| Crystal | Space group | Case | Method | Remark | Result |
|---|---|---|---|---|---|
| tetragonal In2BSb3 | #119 | - | HSEsol | - | theoretical bandgap energy 0.00 eV |
| LuScS2Br2 | Pmm2 | - | r2SCAN+D3(BJ) | - | volume per atom 26.5 A^3/atom |
| rhombohedral Y3AlO | #166 | Fe substitutional on Al, 1/7 substitution | r2SCAN | - | density of states N(E) averaged over approximately E_F ± 0.4 eV 0.537 states/eV per atom; spin polarization around the Fermi energy -6.21 %; largest atomic spin magnetic moment 3.097 μB |
| FePd2Zn | P4/mmm | (110) surface, 5.9 Å film | r2SCAN | doubtful: it includes the strain energy of another functional's geometry | specific surface energy 1.64 J m-2 |
| (100)-oriented orthorhombic ScZr2In3 surface | #65 | film thickness 4.4 Å | MS0 | doubtful: it includes the strain energy of another functional's geometry | specific surface energy 1.30 J m-2 |
| EuH2 | Pnma | (010) surface, 3.6 Å film | r2SCAN | - | ionization energy 2.25 eV |
| (110)-oriented tetragonal Pt5Au surface | #123 | film thickness 7.9 Å | HISS | - | density of states N(E) averaged over approximately E_F ± 0.2 eV 0.742 states/eV per atom |
| In2HfCl2Br4 | C2/m | (110) surface, 11.7 Å film | HSE06 | - | theoretical minimum direct band gap 3.661 eV |